First-principles data

- ferroelectric orthorhombic HfO$_{2}$, Lu incorporated on the Hf sublattice (Lu$_{\mathrm{Hf}}$), charge 0, spin 1/2, about C1 symmetry, nucleus: O with 3 Hf at 2.12 to 2.24 Å and 1 O at 2.34 Å, with the most spin: HSE06 (remark: a lower, rearranged state exists; the defect's images may have set the spin's place; the electron may be partly the host's own) smallest-magnitude principal value of the ¹⁷O hyperfine tensor 29.6 MHz, ¹⁷O principal hyperfine coupling constant (middle by magnitude) 30.8 MHz, ¹⁷O A-tensor eigenvalue of largest magnitude -219 MHz, core spin-polarisation contribution to A$_{iso}$(¹⁷O) 71.3 MHz
- S diffusing outward at the Al-terminated γ-phase TiAl(110) surface, indices of the four-atom cell, 1.5 S atoms/nm², from its most stable site 2.15 to 5 Å deep to that up to 2.15 Å deep: rev-vdW-DF2 (remark: not checked against measurements; metastable, as a structure with a displaced host atom lies lower) ZPE-uncorrected overall barrier 1.73 eV, ZPE correction to the activation energy -0.03 eV, pre-exponential factor at 300 °C 9e+12 s⁻¹
- monoclinic ZrO$_{2}$ (P2$_{1}$/c), F interstitial complexed with Ti incorporated on the Zr sublattice (F$_{\mathrm{i}}$–Ti$_{\mathrm{Zr}}$), charge -2, spin 1/2, about C1 symmetry, nucleus: Ti with 7 O at 1.97 to 2.44 Å, part of the defect and with the most spin: HSE06 (remark: transition-metal guests' couplings missed their lab check; much of the isotropic part may be the PAW potential's error; the orbital term is left out, and may be large) isotropic hyperfine parameter a for ⁴⁷Ti 41.9 MHz
- (CH$_{3}$)$_{3}$CNH$_{2}$* dissociation to CH$_{3}$C(CH$_{2}$)(CH$_{3}$)NH$_{2}$* + H* on CH$_{2}$CHCHCH$_{2}$/Mo(110) with 1.8 CH$_{2}$CHCHCH$_{2}$ species/nm², supercell area of 1.12 nm²: harmonic transition-state theory on optB88-vdW//rev-vdW-DF2 (remark: the same calculation in rev-vdW-DF2 missed its lab check on clean surfaces' barriers; the layer has a lower arrangement that the search missed; may be too fast, as any rise to the separated fragments isn't counted) base-10 logarithm of the forward reaction rate constant in s⁻¹ at 200 °C 6.3, base-10 logarithm of the forward reaction rate constant in s⁻¹ at 300 °C 7.3, base-10 logarithm of the forward reaction rate constant in s⁻¹ at 400 °C 8.0
- the reaction CF3CCHC(CF2)O* → CF2CCHC(CF2)O* + F* on Al/Cu-terminated θ-CuAl2(101): harmonic transition-state theory on RPBE//rev-vdW-DF2 base-10 logarithm of the forward reaction rate constant in s⁻¹ at 200 °C 9.5, base-10 logarithm of the forward reaction rate constant in s⁻¹ at 300 °C 10.0, base-10 logarithm of the forward reaction rate constant in s⁻¹ at 400 °C 10.4, common logarithm of the rate constant of the back reaction in s⁻¹ per site, at 300 °C and unit coverages -4.4
- CH$_{3}$OH* dissociation to CH$_{2}$OH* and H* on Rh(211) with 1.7 preadsorbed methylcyclopentadienyl groups per nm², supercell area of 1.78 nm²: harmonic transition-state theory on r2SCAN+rVV10//rev-vdW-DF2 (remark: the same calculation in rev-vdW-DF2 missed its lab check on clean surfaces' barriers; the layer has a lower arrangement that the search missed; the slab's lower magnetic state isn't used) base-10 logarithm of the forward reaction rate constant in s⁻¹ at 200 °C 7.9, base-10 logarithm of the forward reaction rate constant in s⁻¹ at 300 °C 8.6, base-10 logarithm of the forward reaction rate constant in s⁻¹ at 400 °C 9.1, common logarithm of the rate constant of the back reaction in s⁻¹ per site, at 300 °C and unit coverages 4.4
- pristine cobalt (0001) substrate, Al atom (in C2H6Al; bonded to 2 C, and to 3 Co of the surface) of the adsorbed product of the step AlHMe2 → AlMe2* + H*, surface coverage 1.19 nm⁻²: PBEsol ΔSCF on r2SCAN+rVV10 geometries (remark: not checked against measurements; the product may have lower forms) core-level Al 2p3/2 binding-energy shift (relative to Al bonded to H and 2 C in gaseous AlHMe2, after adding the adsorbate-free surface's work function) -2.37 eV
- 3C-SiC (F-43m), Pb on C's site, charge +3, 3 unpaired electrons: HSE06 (partly with r2SCAN force constants) + T-matrix (remark: not checked against measurements; the defect's scattering is probably a little low; a charged defect's resonance can depend on the cell's size; leaves out scattering by the defect's spin or reorientation; from a small supercell, whose images affect the defect strongly) lowest phonon resonance frequency (sharp or broad resonance) in the scattering phase shifts 2.4 THz
- isolated slab with 6 metal-atom layers built from bulk ferroelectric Pca21 HfO$_{2}$ in the (010) orientation, c is the polar axis, 2×1 cell, bare, 2 Y substituting Hf plus 1 missing O per 53 Å² cell, in the film's middle layers: r2SCAN+rVV10 (remark: not checked against measurements; includes the doped film's leaving its phase) avg. effective CN of Y 6.85, average length of the bonds formed by yttrium 2.276 Å, mean net atomic charge of Y from Bader analysis 2.24 e, minimum Y–Y separation 3.54 Å, shortest Y–vacancy distance d(Y–V_O) 2.18 Å, mean change in the vectors of bonds distant from the dopant sites 0.28 Å
- amorphous indium gallium zinc oxide with an atomic ratio of In:Ga:Zn = 2:1:1, H atom (neighbours Zn at 1.85 Å (which has 4 O), Ga at 1.87 Å (4 O), In at 1.97 Å (4 O); nearest O at 2.46 and 2.58 Å) at an O vacancy holding two H (charge 0; as two H on metals; the missing O was bonded to 1 In, 2 Ga and 1 Zn; nearest metals Ga at 1.7 Å, Zn at 1.8 Å, In at 2.2 Å, Ga at 3.1 Å and In at 3.7 Å): LAK on r2SCAN geometries (remark: such values missed their lab check, which had only other elements; a learned potential made the glass) electric quadrupole coupling constant C_Q of the ²H nucleus -0.033 MHz, quadrupolar asymmetry 0.67
- gas-phase protolysis Mo((CH3)3CN)2Cl2 + CH3OH → Mo((CH3)3CN)2(CH3O)Cl + HCl: PBE0-D3(BJ)//ωB97X-D3(BJ) (remark: the same calculation in ωB97M-V missed its lab check on activation energies; the saddle lies below the separated products) Δ‡H at 298 K (singlet PES, referenced to separated reactants) 26.1 kJ/mol
- OH-terminated AlN(0001) with H$_{2}$O replacing OH on one in four of the top Al atoms, surface O atom (bonded to 2 H and Al; donating 2 H bonds to O; level with the adsorbate-free surface's top heavy atom; one of 2 alike) beside reacted SiH2Cl2 (split into ClH2Si (on O) and Cl (with no bond to the surface)), surface coverage 1.00 nm⁻²: PBEsol ΔSCF on r2SCAN+rVV10 geometries (remark: its lab check passed, but had no case like this; the slab has an unscreened polarization field; the surface is metastable, as it has a lower form; the slab's own field lowers the top's lines by roughly 0.55 eV against the substrate's; other products may be lower) E$_{B}$(O 1s) (adsorbate-free surface E$_{vac}$ = 0, calibrated to one experimental line) 537.96 eV
- the gas-phase dissociative ionization e⁻ + GeMe3(NHMe) → GeMe2(NHMe)⁺ + CH3 + 2 e⁻: CCSD(T)//ωB97X-D3(BJ) (remark: not checked against measurements) 0 K thermochemical limit for the reaction 9.12 eV
- alpha-Al2O3 (R-3c), interstitial Ni, charge +1, spin 1/2, about Ci symmetry, nucleus: Ni with 6 O at 2.01 to 2.13 Å and 2 Al at 2.18 Å, part of the defect and with the most spin: HSE06 (remark: transition-metal guests' couplings missed their lab check; much of the isotropic part may be the PAW potential's error; the orbital term is left out, and may be large) ⁶¹Ni isotropic hyperfine coupling constant a$_{iso}$ 81.0 MHz
- aqueous Si–O hydrolysis (cluster: SiF$_{3}$-OSi(OH)$_{3}$, model for: SiO$_{2}$, reagent: H2O, assisting species: HF), plus 3 explicit H2O, etchant conc. 1 M, proceeding associatively: r2SCAN-D4/SMD//B3LYP-D4 (remark: this method missed its lab check; another of the molecules may react from a side branch more easily) Gibbs free energy of activation ΔG‡ at 25 °C for the greatest climb from the reactants or any previously reached minimum 29.2 kJ/mol, log10 of the pseudo-first-order Eyring rate constant per bond in s⁻¹ at 25 °C and 1 mol/L etchant 7.7
- reaction Sc(N(CH3)2)* → Sc(CH3NCH2)* + H* on Sc/Si-terminated ScSi(010) (axes c < a < b): optB88-vdW//rev-vdW-DF2 (remark: the same calculation in rev-vdW-DF2 missed its lab check; the barrier may be too low, as DFT didn't follow the whole path) activation barrier relative to the adsorbed reactant 0.64 eV
- SiH$_{3}$N(CH$_{3}$)$_{2}$(ads) → SiH$_{2}$N(CH$_{3}$)$_{2}$(ads) + H(ads) on Mo$_{3}$Si(110) (Si termination, Si precoverage 8.9 nm⁻²), supercell area of 1.35 nm²: harmonic transition-state theory on rev-vdW-DF2 (remark: this method missed its lab check on clean surfaces' barriers; may be too fast, as any rise to the separated fragments isn't counted) base-10 logarithm of the forward reaction rate constant in s⁻¹ at 200 °C 7.8, base-10 logarithm of the forward reaction rate constant in s⁻¹ at 300 °C 8.5, base-10 logarithm of the forward reaction rate constant in s⁻¹ at 400 °C 9.1, log10 of the reactive sticking probability at 300 °C -2.2
- decomposition of Zr(C$_{2}$H$_{4}$)Br$_{3}$* to ZrBr$_{3}$* + C$_{2}$H$_{4}$* on D0₂₃-structured (I4/mmm) ZrAl$_{3}$(110) with Al termination: optB88-vdW//rev-vdW-DF2 (remark: this method puts whole depositions too far uphill) ΔE$_{r}$ (each adsorbed species calculated separately) 0.47 eV
- amorphous Ga-Zn oxide (Ga:Zn = 1:5), Zn atom (neighbours O at 1.97, 2.00 and 2.04 Å; H at 1.67 Å; nearest metal Zn at 2.83 Å; 1.67 Å from the defect) at an O vacancy holding one H (charge 0; as H on metal; the missing O was bonded to 1 Ga and 2 Zn; nearest metals Ga at 1.8 Å, Zn at 1.9 Å, Zn at 1.9 Å, Zn at 3.2 Å and Zn at 3.3 Å): LAK on r2SCAN geometries (remark: not checked against measurements; a learned potential made the glass; it may ionize in a larger cell; the isotropic part lacks core polarization; this form is never the stable one in HSE06) isotropic value of the ⁶⁷Zn hyperfine A tensor -13.5 MHz, smallest-magnitude principal component of the zinc-67 hyperfine interaction -9.9 MHz, ⁶⁷Zn hyperfine tensor eigenvalue of second-largest magnitude -14.7 MHz, largest-magnitude ⁶⁷Zn A-tensor principal component -16.0 MHz
- the reactant complex of the gas-phase protolysis MoBr4 + (CH3)3CNH2 → Mo((CH3)3CNH)Br3 + HBr, triplet: ωB97X-D3(BJ) r(Mo–Br) of the scissile bond 2.40 Å, MBO of the Mo–Br bond that breaks in the reaction 1.09, r(H–N) of the scissile bond 1.02 Å, MBO of the H–N bond that breaks in the reaction 0.95, Mo–N separation for the bond created by the reaction 2.31 Å, Mayer bond order of the new Mo–N bond made by the reaction 0.40
- 3R-MoS2 (R3m), Li on Mo's site, with the pure elements as reservoirs: rev-vdW-DF2 with HSE06 band edges (remark: not checked against measurements) midgap formation energy 4.01 eV, most stable charge state with the Fermi level at midgap -1 e
- As substituting for Ga near the interface of HfO$_{2}$ on GaAs(110), depth 1.1 Å into GaAs from interface 2 (bottom GaAs(110)/HfO$_{2}$ interface), bonded to 3 As and 1 O: HISS (remark: one site in one model; includes a wider rearrangement of the stack; the defect moves or rebonds away from this site; not converged with the cell's size; the same calculation in HSE06 missed its lab check) Fermi level position above the GaAs VBM where the stable charge state changes between 0 and -2 1.16 eV
- rutile SnO$_{2}$ (P4$_{2}$/mnm), Zn incorporated on the Sn sublattice (Zn$_{\mathrm{Sn}}$), charge -1, spin 1/2, about Cs symmetry, nucleus: O with 2 Sn at 2.13 to 2.16 Å and 1 Zn at 2.28 Å, with the most spin: HSE06 ¹⁷O Fermi contact term -50.7 MHz, electron–nuclear dipolar coupling constant T for ¹⁷O (A∥ = A$_{iso}$ + 2T) -133 MHz, electric quadrupole interaction constant eQV_zz/h of O-17 -14.0 MHz, η$_{EFG}$ 0.39, N↑ − N↓ in the atom's Voronoi cell 0.918 electrons, PAW-sphere s spin population of the atom 0.013 electrons
- an isolated pair of neutral Lu and Hg atoms, lowest electronic state found: scalar-relativistic r2SCAN energy gap between the two lowest electronic configurations found at 2.8 Å 0.33 eV